{"formula": "PdSnS4", "sg": "#10", "case": "free-standing 2D crystal, 2 layers", "xc": "rVV10", "cleavage energy [J/m2]": 0.46}
{"formula": "ScInMnMoO6", "sg": "R3", "xc": "r2SCAN", "n at 589 nm": 2.074, "n at 193 nm": 2.471, "optical constant k at λ = 193 nm": 1.062}